Calculated properties

[DFT-r2SCAN] Ca2Pd3GaSi4 [P-4m2, tetragonal]: mean Bader atomic volume of calcium = 13.2 Å³, mean Bader atomic volume of palladium = 21.7 Å³, mean Bader atomic volume of gallium = 16.2 Å³, mean Bader atomic volume of silicon = 16.9 Å³
[r2SCAN+rVV10] CsSn3Cl8 [Cm, monoclinic]: volume = 33.3 Å³ per atom
[DFT-r2SCAN] Ba8Pt2Ag3 [C2/m, monoclinic]: magnetization = 0.014 T, DOS spin polarization at E_F = 24 %
[r2SCAN shifted to the HSE06 gap + spin-orbit coupling] YBiGeO5 [Pbca]: direct absorption edge (α = 1 μm⁻¹) = 4.67 eV, calculated blueshift of the absorption onset from the bandgap = 0.14 eV, direct absorption edge (α = 10 μm⁻¹) = 4.82 eV, α_direct at λ = 589 nm = 0.00 per μm, maximum theoretical PV efficiency for a 0.5-micrometer-thick absorber (direct absorption only) = 0.0 %